DFT results

We ran PET-OMat-S (machine-learned potential) on the body-centered tetragonal In(001) surface (6.7-Å-thick slab) and found that its surface energy per unit area is 0.33 J/m². In experiments on In (I4/mmm), the mean surface energy is 0.63 J/m² (generally measured just below melting point).

When the (001) surface of β-SbO2 [C2/c] (6.5 Å film) is calculated with DFT-LDA (remark: doubtful: it includes the strain energy of another functional's geometry), the surface energy per unit area is 1.53 J/m².

We ran MACE-MPA-0 (machine-learned potential) on the C54-TiSi₂(010) surface (10.3-Å-thick slab) and found that its surface energy per unit area is 2.00 J/m².

When the rock salt CsCl(001) surface [Fm3̄m, #225] (3.4-Å-thick slab) is calculated with PBEsol+D3(BJ), the surface energy per unit area is 0.20 J/m².

When the Ti₆CN₅(010) surface [C2/m, #12] (4.5-Å-thick slab) is calculated with GGA-PBE, the surface energy per unit area is 2.78 J/m².

We ran SevenNet-l3i5 (machine-learned potential) on the epsilon-Ag₃Sn(100) surface (4.9-Å-thick slab) and found that its surface energy per unit area is 0.52 J/m².

When the L10 PtZn(110) surface [P4/mmm, #123] (14.2-Å-thick slab) is calculated with revPBE (remark: doubtful: it includes the strain energy of another functional's geometry), the surface energy per unit area is 1.49 J/m².

When the AlB2-type ZrB₂(112̄0) surface (4.7-Å-thick slab) is calculated with DFT-LDA, the surface energy per unit area is 3.85 J/m².

We ran SCAN on the rock salt PbSe(001) surface [Fm3̄m, #225] (12.4-Å-thick slab) (remark: doubtful: it includes the strain energy of another functional's geometry) and found that its surface energy per unit area is 0.20 J/m².

We ran WC on the Nb(110) surface (9.4-Å-thick slab) (remark: doubtful: it includes the strain energy of another functional's geometry) and found that its surface energy per unit area is 2.35 J/m². Measurements on Nb (Im-3m) find a mean surface energy of 2.1 J/m² (high temperature, near melting point).

We ran GGA-PBE on the ZrTi₂N₃(010) surface [Immm, #71] (8.8-Å-thick slab) and found that its surface energy per unit area is 1.27 J/m².

When the TiTa₂W₃(100) surface [P2/m, #10] (11.2-Å-thick slab) is calculated with GGA-PBE, the surface energy per unit area is 3.19 J/m².

We ran GGA-PBE on the Ru₃Sb(111) surface [Pm3̄m, #221] (9.0-Å-thick slab) (remark: doubtful: it includes the strain energy of another functional's geometry) and found that its surface energy per unit area is 1.05 J/m².

When the Ga₂Al₃AsSb₄(100) surface [Imm2, #44] (6.5-Å-thick slab) is calculated with PET-OMAD-S (machine-learned potential), the surface energy per unit area is 0.60 J/m².

When the TaNbO₅(010) surface [P2₁/m, #11] (3.8-Å-thick slab) is calculated with r2SCAN+D3(BJ)-ATM, the surface energy per unit area is 0.76 J/m².

We ran GGA-PBEsol on the CoNiSi₂(010) surface [Pmc2₁, #26] (23.0-Å-thick slab) and found that its surface energy per unit area is 3.32 J/m².

We ran PET-MAD-S 1.6 (machine-learned potential) on the Mn₂B(101) surface [I4/mcm, #140] (8.0-Å-thick slab) and found that its surface energy per unit area is 3.86 J/m².

We ran GGA-PBEsol on the (001) surface of SnS2 [Fd-3m] (10.4 Å film) and found that its surface energy per unit area is 0.39 J/m².

When the rutile MgF₂(101) surface (7.7-Å-thick slab) is calculated with PET-MAD-S 1.6 (machine-learned potential), the surface energy per unit area is 0.90 J/m².

When the ordered Hf₀.₆Zr₀.₄C(010) surface [Immm, #71] (9.3-Å-thick slab) is calculated with GGA-PBEsol, the surface energy per unit area is 1.93 J/m².

We ran GGA-PBEsol on the ordered Nb₀.₅Ta₀.₅C(110) surface [P4/mmm, #123] (4.4-Å-thick slab) and found that its surface energy per unit area is 1.95 J/m².

When the YSc₂N₃(101̄0) surface [P3̄m1, #164] (11.3-Å-thick slab) is calculated with GGA-PBEsol, the surface energy per unit area is 3.12 J/m².

When the InAlPSb(112̄0) surface [R3m, #160] (8.5-Å-thick slab) is calculated with PET-OMat-S (machine-learned potential), the surface energy per unit area is 0.52 J/m².

When the ordered Hf₀.₅Ti₀.₅O₂(100) surface [P4̄2₁m, #113] (4.8-Å-thick slab) is calculated with GGA-PBE, the surface energy per unit area is 0.81 J/m².